Relaxed structures from a DFT study of interstitial Cu at the Sb core of the 30° Shockley partial in GaSb (F-43m)

They can include metastable forms and reference structures, such as a clean host or a free molecule. Learned potentials proposed many of the starting structures, and made any amorphous part.

The defect in the dipole's cell (CuGa288Sb288, charge +3), relaxed in r2SCAN:
577
Lattice="23.1983 -21.2788 1.0439 21.9976 21.2788 -0.9209 0 0 17.3492" pbc="T T T"
Sb 13.515 10.186 -0.391
Ga 16.044 11.054 -0.252
Ga 31.075 11.06 -0.315
Sb 18.608 6.641 -0.198
Sb 26.13 6.623 -0.167
Ga 21.119 7.514 -0.166
Ga 28.626 7.5 -0.223
Sb 21.086 10.171 -0.183
Sb 28.591 10.154 -0.231
Ga 23.592 11.047 -0.179
Sb 16.068 13.719 -0.223
Ga 18.59 14.595 -0.153
Ga 26.091 14.587 -0.172
Sb 23.712 3.085 -0.077
Ga 18.696 3.988 -0.12
Ga 26.206 3.97 -0.105
Sb 23.591 13.706 -0.141
Sb 26.12 17.246 -0.091
Sb 18.657 17.255 -0.06
Ga 21.177 18.154 -0.037
Ga 16.466 0.438 0.066
Ga 23.832 0.431 0.054
Sb 14.012 -0.485 0.168
Ga 14.044 -3.153 0.307
Ga 29.068 -3.097 0.266
Sb 31.691 -7.501 0.433
Sb 34.226 -3.881 0.434
Ga 11.608 -6.841 0.505
Ga 34.209 -6.566 0.534
Sb 11.634 -4.22 0.532
Sb 9.075 -7.585 0.638
Ga 6.609 -3.128 0.775
Ga 36.77 -3.042 0.927
Sb 6.632 -0.448 0.963
Ga 4.195 0.485 1.053
Sb 44.595 -0.457 1.18
Ga 42.118 0.446 1.25
Sb 4.568 3.124 1.297
Sb 36.934 -0.398 1.415
Ga 7.126 3.988 1.423
Sb 7.178 6.65 1.472
Ga 37.318 4.052 1.623
Sb 37.357 6.69 1.664
Ga 9.706 7.511 1.706
Sb 34.834 3.212 1.829
Ga 32.363 7.56 1.8
Sb 32.341 10.2 1.825
Ga 12.255 11.099 1.753
Sb 12.389 3.05 1.853
Sb 14.815 6.642 1.867
Sb 29.888 6.632 1.936
Sb 17.311 10.18 1.931
Ga 27.339 11.032 1.945
Ga 14.894 3.986 1.971
Ga 29.952 3.976 2.007
Sb 22.374 6.627 2.012
Ga 17.335 7.521 1.956
Ga 24.876 7.503 2.002
Sb 24.84 10.158 1.987
Ga 19.826 11.054 1.983
Sb 19.838 13.714 2.021
Sb 27.327 13.685 1.979
Ga 22.347 14.596 2.037
Sb 10.356 -0.686 2.088
Sb 32.521 -0.441 2.132
Sb 19.952 3.092 2.074
Sb 27.466 3.087 2.067
Ga 22.453 3.972 2.08
Sb 22.399 17.255 2.128
Ga 24.904 18.152 2.104
Sb 25.132 -0.453 2.213
Ga 20.1 0.441 2.244
Ga 27.626 0.433 2.17
Ga 22.763 -17.263 2.344
Sb 17.611 -0.453 2.297
Ga 12.732 0.435 2.28
Sb 20.262 -18.167 2.383
Sb 22.833 -14.608 2.432
Ga 25.341 -13.72 2.44
Ga 22.833 -6.641 2.442
Sb 22.772 -3.985 2.373
Ga 17.759 -3.108 2.4
Ga 25.276 -3.107 2.376
Ga 17.849 -13.709 2.497
Sb 17.855 -11.059 2.525
Sb 25.368 -11.062 2.473
Ga 20.353 -10.177 2.476
Ga 27.883 -10.184 2.518
Sb 20.331 -7.522 2.459
Sb 27.878 -7.525 2.493
Ga 15.315 -6.667 2.538
Sb 15.275 -4.009 2.488
Sb 30.353 -3.98 2.478
Ga 32.863 -3.057 2.531
Ga 30.392 -6.639 2.575
Ga 10.331 -3.284 2.644
Sb 32.939 -11.091 2.683
Ga 12.851 -10.229 2.662
Sb 12.837 -7.586 2.697
Sb 35.475 -7.501 2.738
Ga 34.809 0.701 2.669
Ga 7.821 -6.724 2.825
Sb 7.834 -4.079 2.889
Ga 38.007 -6.656 2.979
Ga 8.094 0.451 3.026
Sb 38.063 -3.994 3.071
Ga 40.609 -3.129 3.159
Sb 3.037 -0.458 3.224
Ga 0.566 0.458 3.287
Sb 40.887 -0.474 3.403
Ga 38.417 0.39 3.516
Sb 8.443 3.061 3.55
Sb 38.54 3.081 3.737
Ga 11.004 3.897 3.931
Sb 10.996 6.583 3.893
Ga 36.113 7.554 3.851
Sb 13.516 10.184 3.949
Ga 33.63 4.166 3.988
Sb 33.592 6.773 3.981
Ga 13.517 7.508 4.007
Ga 31.093 11.048 4.019
Sb 18.6 6.634 4.141
Ga 28.636 7.513 4.11
Sb 28.597 10.165 4.104
Ga 16.039 11.062 4.087
Sb 16.057 13.729 4.12
Sb 16.165 3.09 4.177
Sb 31.212 3.087 4.16
Ga 18.678 3.978 4.221
Ga 26.21 3.969 4.231
Sb 26.141 6.625 4.167
Ga 21.112 7.51 4.173
Sb 21.085 10.168 4.154
Ga 23.592 11.048 4.158
Sb 23.599 13.708 4.194
Ga 18.58 14.596 4.192
Ga 26.103 14.591 4.164
Sb 26.15 17.253 4.243
Ga 31.28 0.406 4.311
Sb 23.718 3.088 4.259
Sb 18.637 17.257 4.292
Ga 21.153 18.152 4.308
Sb 28.808 -0.456 4.393
Sb 21.394 -0.45 4.399
Ga 16.3 0.444 4.436
Ga 23.882 0.435 4.375
Sb 23.999 -18.158 4.507
Ga 26.519 -17.253 4.519
Ga 21.513 -3.104 4.532
Ga 19.019 -17.272 4.567
Sb 19.085 -14.614 4.649
Sb 26.592 -14.599 4.612
Ga 21.582 -13.722 4.608
Sb 21.601 -11.064 4.642
Ga 24.106 -10.18 4.638
Sb 24.09 -7.524 4.62
Ga 19.079 -6.647 4.63
Ga 26.601 -6.649 4.646
Sb 19.021 -3.993 4.567
Sb 26.545 -3.993 4.568
Ga 29.053 -3.101 4.609
Sb 13.798 -0.477 4.556
Ga 29.115 -13.721 4.677
Sb 29.156 -11.058 4.699
Ga 16.606 -10.184 4.704
Sb 16.584 -7.533 4.694
Ga 14.012 -3.129 4.651
Sb 14.121 -11.091 4.798
Ga 31.679 -10.173 4.825
Sb 31.697 -7.498 4.768
Sb 34.246 -3.882 4.767
Ga 11.549 -6.667 4.853
Ga 34.218 -6.567 4.868
Sb 11.53 -3.998 4.875
Sb 9.071 -7.581 4.976
Ga 6.66 -3.149 5.103
Ga 36.813 -3.084 5.244
Sb 6.894 -0.482 5.225
Ga 34.895 0.695 5.183
Ga 4.401 0.458 5.34
Sb 44.503 -0.457 5.554
Ga 42.023 0.449 5.639
Sb 4.588 3.115 5.627
Sb 37.181 -0.468 5.7
Ga 7.126 3.992 5.695
Sb 7.187 6.653 5.799
Ga 37.344 4.056 5.917
Sb 37.367 6.693 5.998
Ga 9.717 7.51 6.018
Sb 34.875 3.193 6.08
Ga 12.253 11.102 6.089
Sb 12.326 3.029 6.186
Sb 14.799 6.623 6.205
Ga 32.356 7.569 6.184
Sb 32.34 10.205 6.184
Ga 14.85 3.959 6.3
Ga 29.944 3.981 6.307
Sb 22.377 6.627 6.346
Sb 29.881 6.636 6.275
Ga 17.321 7.51 6.292
Ga 24.879 7.502 6.334
Sb 17.306 10.171 6.264
Sb 24.839 10.157 6.323
Ga 19.823 11.047 6.318
Ga 27.339 11.029 6.284
Sb 27.323 13.681 6.321
Sb 32.745 -0.384 6.415
Sb 19.954 3.094 6.407
Sb 27.46 3.087 6.408
Ga 22.454 3.972 6.416
Sb 19.841 13.707 6.354
Ga 22.35 14.594 6.368
Ga 24.911 18.157 6.427
Ga 20.128 0.443 6.542
Sb 22.407 17.254 6.454
Sb 17.648 -0.455 6.566
Sb 25.096 -0.457 6.579
Ga 27.577 0.432 6.553
Sb 20.246 -18.165 6.726
Ga 22.752 -17.26 6.684
Sb 22.768 -3.987 6.716
Ga 17.76 -3.109 6.724
Ga 25.271 -3.109 6.717
Sb 22.827 -14.605 6.771
Ga 17.856 -13.706 6.83
Ga 25.335 -13.711 6.779
Sb 25.369 -11.054 6.81
Ga 20.354 -10.176 6.816
Sb 20.329 -7.522 6.804
Sb 27.888 -7.514 6.828
Ga 22.83 -6.642 6.784
Sb 15.279 -4.013 6.806
Sb 30.376 -3.956 6.808
Ga 12.564 0.424 6.766
Sb 17.857 -11.055 6.866
Ga 27.886 -10.175 6.856
Ga 15.322 -6.669 6.864
Ga 30.406 -6.62 6.907
Ga 32.892 -3.019 6.853
Sb 32.941 -11.092 7.017
Ga 12.851 -10.233 6.966
Sb 12.842 -7.593 6.962
Sb 35.47 -7.499 7.079
Ga 10.302 -3.263 7.14
Ga 7.816 -6.73 7.167
Ga 37.999 -6.652 7.33
Sb 7.814 -4.09 7.257
Sb 38.043 -3.988 7.439
Ga 40.583 -3.116 7.511
Sb 3.096 -0.451 7.48
Ga 7.933 0.482 7.5
Ga 0.622 0.46 7.564
Sb 10.285 -0.668 7.744
Sb 40.763 -0.453 7.801
Sb 8.388 3.094 7.877
Ga 38.273 0.479 7.953
Sb 38.509 3.138 8.089
Sb 10.981 6.592 8.225
Ga 36.112 7.557 8.185
Ga 10.968 3.909 8.256
Ga 33.646 4.004 8.302
Sb 33.627 6.66 8.308
Ga 13.506 7.509 8.338
Sb 13.515 10.185 8.283
Sb 28.591 10.153 8.443
Ga 16.041 11.055 8.422
Ga 31.075 11.059 8.359
Sb 16.173 3.09 8.5
Sb 31.179 3.116 8.486
Sb 18.606 6.64 8.474
Sb 26.13 6.623 8.507
Ga 21.117 7.513 8.508
Ga 28.626 7.5 8.451
Sb 21.084 10.17 8.492
Ga 23.591 11.046 8.495
Sb 16.067 13.719 8.452
Sb 23.589 13.704 8.533
Ga 18.589 14.595 8.522
Ga 26.089 14.586 8.501
Ga 31.407 0.473 8.557
Sb 23.713 3.085 8.597
Ga 18.676 3.987 8.551
Ga 26.207 3.97 8.57
Sb 26.114 17.243 8.582
Sb 18.656 17.255 8.615
Ga 21.175 18.154 8.638
Sb 28.913 -0.447 8.691
Ga 23.831 0.43 8.73
Ga 16.462 0.452 8.737
Sb 24.004 -18.158 8.835
Ga 26.522 -17.256 8.841
Sb 14.018 -0.479 8.825
Sb 21.339 -0.45 8.752
Ga 19.013 -17.267 8.912
Sb 26.596 -14.601 8.939
Ga 21.579 -13.721 8.948
Sb 19.006 -3.988 8.905
Sb 26.556 -3.984 8.903
Ga 21.501 -3.103 8.871
Ga 29.068 -3.097 8.94
Sb 19.08 -14.61 8.99
Ga 29.119 -13.725 9.003
Sb 21.604 -11.063 8.98
Sb 29.155 -11.06 9.034
Ga 16.595 -10.187 9.043
Ga 24.109 -10.178 8.977
Sb 16.568 -7.533 9.035
Sb 24.098 -7.52 8.957
Ga 19.064 -6.645 8.97
Ga 26.609 -6.642 8.981
Ga 14.036 -3.143 8.98
Sb 14.099 -11.073 9.135
Sb 31.69 -7.496 9.105
Sb 34.226 -3.879 9.108
Ga 31.677 -10.171 9.154
Ga 11.608 -6.834 9.175
Ga 34.209 -6.564 9.208
Sb 11.629 -4.218 9.179
Sb 9.078 -7.588 9.309
Ga 6.601 -3.132 9.438
Ga 36.77 -3.041 9.602
Sb 6.64 -0.453 9.604
Ga 4.205 0.485 9.718
Sb 44.592 -0.457 9.856
Ga 42.115 0.447 9.926
Sb 4.557 3.126 9.97
Ga 7.106 4.002 10.026
Sb 36.934 -0.398 10.091
Sb 7.173 6.66 10.143
Ga 37.319 4.051 10.298
Sb 37.357 6.689 10.34
Ga 9.703 7.524 10.343
Ga 12.254 11.101 10.423
Sb 12.358 3.057 10.484
Sb 34.835 3.212 10.504
Sb 14.813 6.643 10.53
Ga 32.363 7.559 10.475
Sb 32.342 10.199 10.5
Ga 14.865 3.987 10.619
Sb 29.888 6.631 10.61
Ga 17.332 7.521 10.627
Sb 17.31 10.18 10.604
Ga 27.339 11.033 10.619
Sb 10.362 -0.675 10.669
Sb 19.948 3.092 10.739
Sb 27.466 3.087 10.742
Ga 29.953 3.976 10.682
Sb 22.374 6.627 10.686
Ga 24.876 7.503 10.677
Sb 24.84 10.158 10.661
Ga 19.825 11.054 10.657
Sb 19.837 13.714 10.695
Sb 27.328 13.686 10.651
Ga 22.347 14.596 10.711
Sb 32.521 -0.441 10.806
Ga 27.626 0.432 10.845
Ga 22.45 3.972 10.752
Sb 22.398 17.255 10.803
Ga 24.903 18.152 10.776
Sb 25.133 -0.454 10.888
Ga 20.096 0.442 10.922
Ga 12.72 0.451 10.923
Ga 22.758 -17.262 11.016
Sb 22.772 -3.985 11.048
Sb 17.605 -0.45 10.967
Sb 20.259 -18.167 11.057
Sb 22.831 -14.607 11.106
Ga 25.34 -13.719 11.112
Sb 25.368 -11.062 11.147
Sb 20.332 -7.522 11.134
Ga 22.834 -6.641 11.117
Ga 17.759 -3.105 11.073
Ga 25.277 -3.108 11.051
Ga 17.849 -13.71 11.172
Sb 17.856 -11.059 11.2
Ga 20.354 -10.177 11.151
Ga 27.882 -10.181 11.191
Sb 27.877 -7.523 11.167
Ga 15.315 -6.662 11.215
Ga 30.392 -6.638 11.249
Sb 15.275 -4.004 11.157
Sb 30.353 -3.979 11.152
Ga 32.863 -3.057 11.206
Ga 12.851 -10.231 11.336
Ga 10.328 -3.265 11.274
Ga 34.809 0.701 11.345
Sb 32.937 -11.082 11.351
Sb 12.838 -7.589 11.363
Sb 35.476 -7.499 11.412
Ga 7.823 -6.723 11.493
Sb 7.837 -4.078 11.549
Ga 38.007 -6.655 11.653
Sb 38.063 -3.993 11.746
Ga 8.11 0.452 11.653
Ga 40.609 -3.128 11.834
Sb 3.044 -0.459 11.89
Ga 0.571 0.458 11.96
Sb 40.887 -0.474 12.079
Ga 38.417 0.39 12.192
Sb 8.424 3.071 12.172
Sb 38.54 3.081 12.413
Ga 10.969 3.936 12.536
Sb 10.988 6.611 12.54
Ga 36.113 7.554 12.526
Sb 13.517 10.186 12.622
Ga 33.631 4.166 12.663
Sb 33.592 6.773 12.657
Ga 13.517 7.51 12.668
Ga 31.093 11.048 12.694
Sb 16.165 3.088 12.822
Sb 31.212 3.087 12.835
Sb 18.6 6.633 12.812
Sb 26.141 6.625 12.842
Ga 21.112 7.51 12.847
Ga 28.636 7.513 12.784
Sb 21.085 10.169 12.827
Sb 28.597 10.165 12.778
Ga 23.592 11.048 12.833
Ga 16.04 11.063 12.76
Sb 16.058 13.73 12.794
Ga 26.104 14.591 12.836
Sb 23.717 3.087 12.931
Ga 18.68 3.977 12.888
Ga 26.209 3.969 12.905
Sb 23.6 13.708 12.868
Ga 18.581 14.597 12.866
Sb 26.152 17.253 12.915
Ga 23.882 0.435 13.05
Ga 31.28 0.405 12.986
Sb 18.638 17.257 12.967
Ga 21.155 18.152 12.984
Sb 28.808 -0.457 13.068
Sb 21.393 -0.45 13.074
Ga 16.292 0.445 13.11
Sb 23.991 -18.158 13.181
Ga 19.019 -17.272 13.243
Ga 26.507 -17.254 13.186
Sb 19.021 -3.992 13.239
Sb 26.545 -3.994 13.243
Ga 21.513 -3.104 13.207
Sb 13.775 -0.466 13.206
Sb 19.085 -14.614 13.324
Sb 26.589 -14.599 13.285
Ga 21.583 -13.722 13.283
Ga 29.109 -13.714 13.342
Sb 21.601 -11.064 13.317
Ga 24.107 -10.181 13.313
Sb 24.091 -7.524 13.295
Ga 19.079 -6.647 13.305
Ga 26.601 -6.65 13.322
Ga 14.021 -3.12 13.324
Ga 29.053 -3.101 13.285
Sb 29.153 -11.053 13.373
Ga 16.606 -10.185 13.378
Sb 16.585 -7.534 13.367
Sb 31.696 -7.497 13.442
Sb 34.246 -3.882 13.442
Sb 14.121 -11.09 13.473
Ga 31.677 -10.171 13.494
Ga 11.55 -6.673 13.516
Ga 34.218 -6.566 13.542
Sb 11.54 -3.998 13.502
Sb 9.07 -7.58 13.646
Ga 6.663 -3.15 13.759
Ga 36.813 -3.084 13.919
Sb 6.911 -0.484 13.865
Ga 34.895 0.695 13.858
Ga 4.411 0.453 14.006
Sb 44.508 -0.457 14.228
Ga 42.028 0.449 14.314
Sb 4.579 3.112 14.293
Ga 7.111 3.992 14.306
Sb 37.18 -0.468 14.375
Sb 7.177 6.651 14.466
Ga 37.344 4.056 14.592
Sb 37.367 6.693 14.673
Ga 9.702 7.516 14.664
Sb 12.367 3.111 14.778
Sb 34.875 3.193 14.755
Ga 12.254 11.101 14.761
Sb 14.8 6.63 14.876
Sb 29.882 6.636 14.949
Ga 32.356 7.569 14.859
Sb 17.307 10.173 14.938
Sb 32.34 10.206 14.859
Ga 14.953 3.971 14.99
Ga 29.944 3.981 14.981
Sb 22.377 6.627 15.021
Ga 17.328 7.512 14.966
Ga 24.88 7.502 15.009
Sb 24.84 10.157 14.998
Ga 19.826 11.047 14.993
Ga 27.339 11.028 14.959
Sb 19.842 13.708 15.028
Sb 27.321 13.681 14.996
Ga 22.352 14.594 15.043
Sb 32.745 -0.384 15.09
Sb 19.954 3.093 15.077
Sb 27.459 3.087 15.082
Ga 22.455 3.972 15.089
Sb 22.41 17.254 15.129
Ga 24.916 18.157 15.102
Sb 17.643 -0.457 15.237
Ga 20.126 0.442 15.216
Ga 27.577 0.432 15.227
Sb 25.097 -0.457 15.253
Sb 20.247 -18.165 15.402
Ga 22.753 -17.261 15.362
Sb 22.827 -14.606 15.447
Sb 22.769 -3.987 15.39
Ga 17.762 -3.111 15.398
Ga 25.271 -3.109 15.392
Ga 12.604 0.418 15.443
Ga 17.856 -13.706 15.505
Ga 25.335 -13.711 15.452
Sb 17.857 -11.056 15.54
Sb 25.37 -11.055 15.486
Ga 20.354 -10.176 15.491
Ga 27.886 -10.176 15.533
Sb 20.329 -7.522 15.478
Sb 27.888 -7.515 15.505
Ga 15.322 -6.671 15.538
Ga 22.831 -6.643 15.459
Sb 15.279 -4.014 15.478
Sb 30.377 -3.958 15.484
Ga 32.892 -3.02 15.528
Ga 12.85 -10.23 15.64
Sb 12.839 -7.587 15.635
Ga 30.406 -6.623 15.583
Sb 32.939 -11.087 15.691
Sb 35.47 -7.5 15.754
Ga 7.816 -6.735 15.84
Ga 10.324 -3.379 15.786
Sb 7.802 -4.087 15.926
Ga 37.999 -6.652 16.004
Sb 38.043 -3.988 16.113
Cu 10.528 1.729 16.067
Ga 40.584 -3.117 16.186
Sb 3.108 -0.451 16.153
Ga 7.887 0.45 16.174
Ga 0.63 0.459 16.237
Sb 10.232 -0.771 16.541
Sb 40.764 -0.453 16.475
Sb 8.338 3.106 16.528
Ga 38.274 0.479 16.627
Sb 38.51 3.138 16.764
Sb 10.972 6.639 16.897
Ga 36.111 7.56 16.859
Ga 11.084 3.995 16.971
Ga 33.646 4.005 16.976
Sb 33.627 6.661 16.982
Ga 13.522 7.51 17.021
Ga 31.407 0.474 17.232
Sb 16.196 3.08 17.202
Sb 31.179 3.116 17.161
Sb 21.341 -0.45 17.424
Sb 28.913 -0.447 17.365
Sb 24.011 -18.159 17.512
Ga 26.529 -17.255 17.517
Ga 21.501 -3.104 17.545
Ga 19.014 -17.268 17.588
Sb 26.596 -14.601 17.615
Ga 21.58 -13.721 17.623
Sb 24.098 -7.521 17.632
Ga 19.064 -6.645 17.644
Sb 19.006 -3.988 17.58
Sb 26.556 -3.984 17.578
Sb 19.08 -14.61 17.665
Ga 29.12 -13.732 17.679
Sb 21.605 -11.064 17.655
Sb 29.157 -11.066 17.711
Ga 16.595 -10.189 17.717
Ga 24.11 -10.178 17.652
Sb 16.569 -7.534 17.709
Ga 26.609 -6.642 17.657
Sb 14.098 -11.069 17.81
Ga 31.677 -10.177 17.835
